{"formula": "IrPtGe2", "sg": "P21/m, no. 11", "case": "(001) surface, 12.4 Å film", "xc": "DFT-PBEsol", "density of electronic states g(E) within roughly 0.2 eV on either side of the Fermi level [states/eV per atom]": 0.372}
{"formula": "ScPd2Sn", "sg": "P63/mmc, no. 194", "xc": "MS0", "density of electronic states g(E) within roughly 0.2 eV on either side of the Fermi level [states/eV per atom]": 0.454}
{"formula": "WFePt2", "sg": "I4/mmm", "case": "(100) surface, 7.5 Å film", "xc": "MS-B86bl", "density of electronic states g(E) within roughly 0.2 eV on either side of the Fermi level [states/eV per atom]": 0.628, "spin polarization P close to the Fermi level [%]": -28.12, "maximum atom-resolved spin moment [μB]": 2.762}
{"formula": "Lu2Ni2In", "sg": "P4/mbm", "case": "(100) surface, 7.2 Å film", "xc": "HISS+SOC", "remark": "doubtful", "density of electronic states g(E) within roughly 0.2 eV on either side of the Fermi level [states/eV per atom]": 0.439}